First-principles data

optPBE-vdW run on MgCd2Sn2Se5 (R-3m), R-3m order with 40% unlike pairs (remark: doubtful: it includes the strain energy of another functional's geometry) finished: energy relative to the R3m order with 20% unlike pairs = 1.997 meV/atom
GFN1-xTB (tight binding) run on 2H-niobium(IV) sulfide (remark: doubtful: it relaxed to a cell whose proportions differ from the given one's by over 8%) finished: volume = 16 Å³/atom
DFT-HSE06 run on γ-In4Cu9 finished: calculated band gap = 0.0 eV
DFT-r2SCAN run on orthorhombic V2Ru2CN3 (Cmmm), in the Ti2V2CN3 lattice finished: mean distance to the nearest neighbour = 2.074 Å, mean distance from the Ru site to its 6 nearest neighbours = 2.097 Å
DFT-r2SCAN run on hexagonal Cu6YLaCa (P6/mmm) finished: volume = 19 Å³/atom
GW (G0W0@r2SCAN) run on orthorhombic ZrSi3O8 (Cmmm) finished: calculated band gap = 5.3 eV
HISS run on tetragonal Al6NiIrCo4 (P4mm) finished: density of states within about 0.4 eV of the Fermi level = 0.274 states/eV per atom, spin polarisation near the Fermi level = -11.97 %, largest spin moment on one atom = 1.337 μB
HSE03 run on tetragonal CrTiN (P4/nmm) finished: volume = 10 Å³/atom